First-principles data

1. Zr5Zn [P4/mmm]: PET-MAD-S 1.6 (machine-learned potential) V/N 21.9 Å3/atom
2. Cs2PbCl2At2 [I4/mmm]: BEEF-vdW E_form -1.59 eV per atom
3. Au3TaSe2Te2 [Cmm2]: DFT-PBEsol polycrystalline shear wave velocity 1.434 km s⁻¹, Debye temperature derived from elastic moduli 155.9 K
4. GaSeI [C2/m]: vdW-DF3-opt1 computed Eg^dir 0.855 eV
5. Au2GaAlO4 [Pnnm]: PBE0 computed energy gap 2.21 eV
6. Zr2Al [I4/mcm], using the Zr2Si cell parameters: DFT-PBEsol basal-plane resistivity due to electron-phonon scattering at 300 K 46.85 μΩ·cm, phonon-induced electrical resistivity in the c direction at 300 K 30.45 μΩ·cm, electron-phonon interaction constant lambda 0.564, electronic MFP λe (T = 300 K) 3.144 nm; vs experiment: unstrained Zr2Al (phase not stated): resistivity = 80 μΩ cm (293 K)
7. MgTi2Ir [Fm-3m]: optB88-vdW computed energy gap 0.00 eV
8. Cd3S2Se [Imm2]: DFT-r2SCAN V/N 26.5 Å3/atom
9. LuNbS2O2 [C2]: DFT-PBEsol (remark: doubtful) mean electronic dielectric constant ε∞ 9.848, isotropically averaged refractive index n(λ → ∞) 3.138
10. Ti3Se2 [I4/mmm]: DFT (LDA) density of states within about 0.4 eV of the Fermi energy 0.641 states/eV per atom
11. Zn3Pb3Se5Te [P3m1]: DFT-PBEsol directional harmonic mean hole mass ⟨1/mh*⟩⁻¹ 0.451 m0
12. ZnMnSn [P4/nmm], using the MgMnSn cell parameters: DFT (LDA) density of states within about 0.2 eV of the Fermi energy 0.850 states/eV per atom, spin polarization P close to the Fermi level -41.52 %, highest spin moment of any atom 3.324 μB
13. Rb2AuBi [Cmcm]: DFT-HSE06 (remark: without LO-TO splitting) ω_max(Γ) 147 cm-1
14. Ni2GaZn [P6_3/mmc]: MACE-MPA-0 (machine-learned potential) incompressibility 124 GPa
15. Ga3AlPN3 [Pm], -0.8% uniaxial strain along [100]: SevenNet-0 (machine-learned potential) V/N 13.4 Å3/atom
16. Hf3SSe4Te [P3m1], under uniaxial strain of +1% in the [11-20] direction: HSE06+D3(BJ) computed energy gap 0.00 eV
17. In5GaP5As [P3m1]: DFT-r2SCAN computed Eg^dir 0.530 eV
18. InGaS2Se [Cm], under biaxial strain of +1.5% in the (001) plane: DFT-PBEsol minimum optical phonon frequency ω_min at the Γ point (imaginary modes negative) 28.05 cm-1
19. Cu2ZnSiO4 [C2/m]: DFT-r2SCAN (remark: without LO-TO splitting) ω_max(Γ) 785 cm-1
20. CsAgF2 [R-3m]: PET-MAD-S 1.6+D3(BJ) (machine-learned potential) elastic stiffness constant C11 18.08 GPa, elastic stiffness constant C12 11.18 GPa, elastic stiffness constant C13 21.46 GPa, elastic stiffness constant C33 53.54 GPa, elastic stiffness constant C44 -0.33 GPa
21. Si4GeC3 [P-43m], under biaxial strain of +0.8% in the (001) plane: PBEsol+D3(BJ)+SOC computed energy gap 0.00 eV
22. LiHfRhPb [F-43m]: DFT-PBEsol minimum optical phonon frequency ω_min at the Γ point (imaginary modes negative) 130.7 cm-1, mean electronic dielectric constant ε∞ 19.22, isotropically averaged refractive index n(λ → ∞) 4.384, linear birefringence (e-ray index minus o-ray index) 0.000
23. infinite-layer CaCuO2: OFR2 density of states within about 0.2 eV of the Fermi energy 0.172 states/eV per atom, mean Fermi speed 6.834 10⁵ m/s
24. h-magnesia [P6_3/mmc], at a pressure of 8 GPa: PBEsol+D3 computed Eg^dir 3.625 eV; vs experiment: MgO (rock salt, Fm-3m) at ambient pressure: band gap = 7.7 eV